Calculated properties

Q: What does PBEsol on HSE06 geometries give for a vacancy of As next to a vacancy of Ga in zinc-blende GaAs [F-43m] (charge -1, spin 1/2, about Cs symmetry, nucleus: As with 4 Ga at 2.45 to 2.46 Å, 6.21 Å from the atom with the most spin, mean of 2 alike) (remark: this charge is never the stable one)?
A: The eQV_zz/h at the ⁷⁵As nucleus is 8.32 MHz and the spin-up minus spin-down electron count in the atom's Voronoi cell is 0.014 electrons.